Computed values

| Formula | Symmetry | Functional | Formation enthalpy [eV per atom] |
|---|---|---|---|
| Ca2InF7 | #39 | r²SCAN | -3.66 |